Calculated properties

[r²SCAN] amorphous InGaZnO4 with a low mass density of 5.24 g cm⁻³, O atom (neighbours Zn at 2.04 Å (which has 4 O), Zn at 2.05 Å (4 O), Zn at 2.13 Å (4 O), In at 2.16 Å (5 O); 3.33 Å from the defect) at an O vacancy holding one H (charge +1; as H on metal; the missing O was bonded to 2 Ga and 1 Zn; nearest metals Ga at 1.9 Å, Zn at 2.7 Å, Ga at 3.1 Å, Zn at 3.2 Å and Ga at 3.3 Å) (remark: such values missed their lab check; a learned potential made the glass; the sign means little, as η is near 1): ¹⁷O QCC (C_Q) = -2.10 MHz, asymmetry parameter of the nuclear quadrupole interaction = 0.91